Calculations on CsBiCuF6 (P1) with hybrid DFT (HSE06) yield a magnitude of the largest Cu magnetic moment within atomic spheres of 0.81 Bohr magnetons.
Calculations on CrLi$_5$I$_8$ (No. 65) with hybrid DFT (HSE06) yield a magnitude of the largest Cr magnetic moment within atomic spheres of 3.21 Bohr magnetons.
Calculations on HgCuCs$_2$F$_6$ (No. 139) with hybrid DFT (HSE06) yield a magnitude of the largest Cu magnetic moment within atomic spheres of 0.81 Bohr magnetons.
With hybrid DFT (HSE06), we obtain for Fe$_2$Sr$_2$O$_5$ (No. 55) a magnitude of the largest Fe magnetic moment within atomic spheres of 3.78 Bohr magnetons. When Fe2Sr2O5 (Pnma) is measured, the ordered moment is 4.5 μB (for Fe, 77 K).
With hybrid DFT (HSE06), we obtain for Ti$_3$RhBa$_4$O$_{12}$ (No. 156) a magnitude of the largest Rh magnetic moment within atomic spheres of 0.75 Bohr magnetons and a magnitude of the largest O magnetic moment within atomic spheres of 0.14 Bohr magnetons.
With hybrid DFT (HSE06), we obtain for Ba2Mn2F11 (P32) a magnitude of the largest Mn magnetic moment within atomic spheres of 3.23 Bohr magnetons.
Calculations on YCu2O4 (C2/c) with hybrid DFT (HSE06) yield a magnitude of the largest Cu magnetic moment within atomic spheres of 0.70 Bohr magnetons.
Calculations on Ni2Se3 (R-3c) with hybrid DFT (HSE06) yield a magnitude of the largest Ni magnetic moment within atomic spheres of 1.03 Bohr magnetons.
With hybrid DFT (HSE06), we obtain for AgNiCrF₆ (P3̄1c) a magnitude of the largest Cr magnetic moment within atomic spheres of 2.44 Bohr magnetons and a magnitude of the largest Ni magnetic moment within atomic spheres of 1.76 Bohr magnetons.
Calculations on Ag$_6$AsF$_{12}$ (No. 148) with hybrid DFT (HSE06) yield a magnitude of the largest Ag magnetic moment within atomic spheres of 0.11 Bohr magnetons.
With hybrid DFT (HSE06), we obtain for YCoB5O10 (P21/c) a magnitude of the largest Co magnetic moment within atomic spheres of 2.63 Bohr magnetons.
Calculations on Cu$_2$Tl$_2$KF$_7$ (No. 139) with hybrid DFT (HSE06) yield a magnitude of the largest Cu magnetic moment within atomic spheres of 0.83 Bohr magnetons.
With hybrid DFT (HSE06), we obtain for Ag3MoCl7 (Cm) a magnitude of the largest Mo magnetic moment within atomic spheres of 1.39 Bohr magnetons.
With hybrid DFT (HSE06), we obtain for NaBaVF6 (P312) a magnitude of the largest V magnetic moment within atomic spheres of 1.55 Bohr magnetons.
With hybrid DFT (HSE06), we obtain for MnMgCl$_6$ (No. 5) a magnitude of the largest Mn magnetic moment within atomic spheres of 3.18 Bohr magnetons.
With hybrid DFT (HSE06), we obtain for AlCr$_2$Si$_3$ (No. 99) a magnitude of the largest Cr magnetic moment within atomic spheres of 0.99 Bohr magnetons.
With hybrid DFT (HSE06), we obtain for RaLaCuO$_5$B (No. 100) a magnitude of the largest Cu magnetic moment within atomic spheres of 0.68 Bohr magnetons.
With hybrid DFT (HSE06), we obtain for K2CaRhO4 (P2/m) a magnitude of the largest Rh magnetic moment within atomic spheres of 0.57 Bohr magnetons and a magnitude of the largest O magnetic moment within atomic spheres of 0.12 Bohr magnetons.
Calculations on Rb2LaMg3F12 (R-3m) with hybrid DFT (HSE06) yield a magnitude of the largest F magnetic moment within atomic spheres of 0.15 Bohr magnetons.
Calculations on Ta$_2$Mn$_3$O$_8$ (No. 88) with hybrid DFT (HSE06) yield a magnitude of the largest Mn magnetic moment within atomic spheres of 4.31 Bohr magnetons.
Calculations on MoSnScO$_6$ (No. 102) with hybrid DFT (HSE06) yield a magnitude of the largest Mo magnetic moment within atomic spheres of 0.53 Bohr magnetons.
With hybrid DFT (HSE06), we obtain for Ti$_2$Cr$_2$O$_7$ (No. 12) a magnitude of the largest Cr magnetic moment within atomic spheres of 2.47 Bohr magnetons.
Calculations on V$_3$O$_4$F$_2$ (No. 12) with hybrid DFT (HSE06) yield a magnitude of the largest V magnetic moment within atomic spheres of 1.52 Bohr magnetons.
Calculations on Ra2SrReO6 (R-3) with hybrid DFT (HSE06) yield a magnitude of the largest Re magnetic moment within atomic spheres of 0.45 Bohr magnetons.
With hybrid DFT (HSE06), we obtain for GaTi5S8 (Cm) a magnitude of the largest Ti magnetic moment within atomic spheres of 0.69 Bohr magnetons.
With hybrid DFT (HSE06), we obtain for KAg7Br12 (Im-3) a magnitude of the largest Ag magnetic moment within atomic spheres of 0.24 Bohr magnetons and a magnitude of the largest Br magnetic moment within atomic spheres of 0.19 Bohr magnetons.
Calculations on VCs$_2$H$_4$F$_{10}$ (No. 14) with hybrid DFT (HSE06) yield a magnitude of the largest V magnetic moment within atomic spheres of 0.77 Bohr magnetons.
With hybrid DFT (HSE06), we obtain for PaCu$_2$K$_2$S$_4$ (No. 12) a magnitude of the largest Pa magnetic moment within atomic spheres of 0.91 Bohr magnetons.
Calculations on Ti$_2$I$_3$Br$_3$ (No. 6) with hybrid DFT (HSE06) yield a magnitude of the largest Ti magnetic moment within atomic spheres of 0.80 Bohr magnetons.
Calculations on Li$_2$CrVP$_4$O$_{14}$ (No. 1) with hybrid DFT (HSE06) yield a magnitude of the largest Cr magnetic moment within atomic spheres of 2.45 Bohr magnetons and a magnitude of the largest V magnetic moment within atomic spheres of 1.55 Bohr magnetons.
Calculations on CrSc$_3$Na$_3$O$_8$ (No. 166) with hybrid DFT (HSE06) yield a magnitude of the largest Cr magnetic moment within atomic spheres of 1.73 Bohr magnetons.
With hybrid DFT (HSE06), we obtain for V$_4$La$_3$SrO$_{16}$ (No. 115) a magnitude of the largest O magnetic moment within atomic spheres of 0.21 Bohr magnetons and a magnitude of the largest V magnetic moment within atomic spheres of 0.14 Bohr magnetons.